compound	symmetry	system	method	remark	result
monoclinic zirconium dioxide	-	nearest-neighbor Ti_Zr–N_O pair, charge 0, spin 1/2, on the O site with 3 Zr at a mean 2.09 Å, about C1 symmetry, nucleus: Zr with 6 O at 2.05 to 2.25 Å and 1 N at 2.18 Å, 2.18 Å from the atom with the most spin	r²SCAN on HSE06 geometries	hardly checked against measurements for such a metal; this charge is never the stable one; the isotropic part is numerically unsure by about 3 MHz; the isotropic part lacks core polarization; in a test radical the isotropic part was over 25% off the all-electron value	isotropic ⁹¹Zr hyperfine coupling a 12.2 MHz
the aqueous cleavage of the Si-Si bond of Si(OH)F-Si on an edge of a ten-atom cage cut from silicon and capped with H, as on a (100) face (a cluster model of silicon) by OH⁻ with N(CH3)4⁺	-	3 further explicit waters, etchant at 1 mol/L, its parts already together, associative path	r²SCAN-D4/SMD//B3LYP-D4	this method missed its lab check; the change with temperature is unreliable	log10 of the Eyring rate per bond in s⁻¹ (80 °C, 1 mol/L of preassociated etchant) 4.9
the aqueous cleavage of the Si-O bond of Si(C(CH3)3)(CH3)2-OSiH3 (a cluster model of a silylated oxide or low-k film) by HF2⁻	-	3 further explicit waters, etchant at 1 mol/L, direct path with no adduct	PBE0-D3(BJ)/SMD//B3LYP-D4	this method missed its lab check	Gibbs energy barrier at 25 °C (largest rise from the reactants or any minimum reached first) 111.1 kJ/mol; log10 of the Eyring rate per bond in s⁻¹ (25 °C, 1 mol/L of etchant) -6.7
bare C54-phase TiSi2(001)	-	Ta atom (bonded to 4 N, and to 2 Si of the surface) of intact adsorbed Ta(NtBu)(NEt2)3, 0.64 nm⁻² coverage	r²SCAN ΔSCF on r²SCAN+rVV10 geometries	not checked against measurements; the thin slab distorts; the surface is metastable, as it has a lower form; partly dissociated, with a bond stretched by over 18%; at best metastable, as a reacted form is lower; a bond of the surface opens; less sure for a transition metal in a compound	core-level Ta 4f7/2 binding-energy shift (relative to Ta bonded to 4 N in gaseous Ta(NtBu)(NEt2)3, after adding the adsorbate-free surface's work function) -1.14 eV; initial-state part of the Ta 4f7/2 shift (relative to Ta bonded to 4 N in gaseous Ta(NtBu)(NEt2)3, after adding the adsorbate-free surface's work function) 1.26 eV; final-state (screening) part of the Ta 4f7/2 shift (relative to Ta bonded to 4 N in gaseous Ta(NtBu)(NEt2)3, after adding the adsorbate-free surface's work function) -2.40 eV
amorphous In-Zn oxide (In:Zn = 1:2)	-	O atom (bonded to 1 In and 3 Zn; 2.95 Å from the defect) at an O vacancy holding two H (charge 0; as two H on metals; the missing O was bonded to 2 In and 1 Zn; nearest metals Zn at 1.8 Å, In at 1.9 Å, In at 2.4 Å, In at 3.1 Å and Zn at 3.6 Å)	r2SCAN	not checked against measurements; a learned potential made the glass; with the core hole its sign may differ	initial-state O 1s binding-energy shift (relative to its element's mean in the defect-free film) 0.01 eV; initial-state O 1s binding-energy shift (relative to the same atom without the defect) 0.14 eV
theta-aluminum oxide	C2/m	nearest-neighbor Si_Al–Mg_Al pair, charge -1, spin 1/2, on the Al site with 4 O at a mean 1.77 Å and the Al site with 6 O at a mean 1.93 Å, about C1 symmetry, nucleus: Al with 6 O at 1.82 to 2.05 Å, 3.31 Å from the atom with the most spin	DD-PBE0 on HSE06 geometries	this charge is never the stable one; the isotropic part lacks core polarization	isotropic ²⁷Al hyperfine coupling a 69.7 MHz; axial ²⁷Al hyperfine coupling b (A∥ = a + 2b) 3.63 MHz
wurtzite AlN co-doped with 4.17% C and 4.17% O on the anion sublattice	-	Al48C2N44O2 cell relaxed to zero stress, spatially uniform P reversal passing through the layered hexagonal configuration	r2SCAN	the same calculation in r2SCAN+rVV10 missed its lab check; real films switch at far lower fields	intrinsic coercive field from the path's steepest slope (forward) 28.3 MV/cm; intrinsic coercive field from the path's steepest slope (backward) 28.8 MV/cm
elementary step Al(CH3O)Cl* → AlCl* + CH3O* on the Al-terminated D0₂₃-ZrAl3(110) slab	-	-	RPBE//rev-vdW-DF2	-	activation barrier from the adsorbed reactant 0.74 eV
PbZrO3	Pbam	Ru on Zr's site, with the pure elements as reservoirs	r²SCAN with HSE06 band edges	not checked against measurements	formation energy with Fermi level in mid gap 8.10 eV; most stable charge with Fermi level in mid gap 0.00 e
the aqueous cleavage of the Sc-N bond of Sc(OH)F(H2O)-NHSc(OH)2(H2O) (a cluster model of ScN) by F⁻	-	3 further explicit waters, etchant at 1 mol/L, a path on which the metal first binds the new group	B3LYP-D4/C-PCM	this method missed its lab check; the metal has fewer neighbors than in many solids, so may react far more easily than its film; the metal may hold too few waters; ωB97M-V's barriers on metals are below measured ones; forms with a further bridge, which can be much lower, were left out	Gibbs energy rise at 25 °C (between the two points that set ωB97M-V's barrier) 54.5 kJ/mol
interstitial H in the GeO2/Ge(110) interface region	-	z = 1.8 Å into a-GeO2 (z = 0 at interface 2), nearest bonded atoms 1 O at q = +1 and 1 O at q = -1	HSE06	one site in one model; the H stays a proton, with its electrons on the stack's own atoms	net spin moment (charge state -1) 0.00 μB; length of the H atom's shortest bond, to O (charge state -1) 0.975 Å; intrinsic atomic orbital (IAO) charge of the H atom (charge state -1) 0.34 e
Mo-O bond breaking by Cl⁻(aq) in MoO3 modeled as a MoO2(OH)-OMoO2OH cluster	-	3 additional explicit water molecules, 1 M etchant, pathway in which the metal first binds the incoming group	ωB97M-V/SMD//B3LYP-D4	this method missed its lab check; the change with temperature is unreliable; the vibrations don't confirm a saddle; the metal has fewer neighbors than in many solids, so may react far more easily than its film; the metal may hold too few waters; ωB97M-V's barriers on metals are below measured ones; forms with a further bridge, which can be much lower, were left out	Gibbs energy barrier at 80 °C (largest rise from the reactants or any minimum reached first) 42.6 kJ/mol; log10 of the Eyring rate per bond in s⁻¹ (80 °C, 1 mol/L of etchant) 6.6